Formula & Symmetry & Functional & Density [g/cm³] & Energy above competing phases [meV/atom] & Cohesive energy [eV/atom] & States at Fermi level [per eV per atom] \\
\hline
MnScN2 & P4/nmm & r²SCAN & 5.13 & 23 & 5.57 & 0.14 \\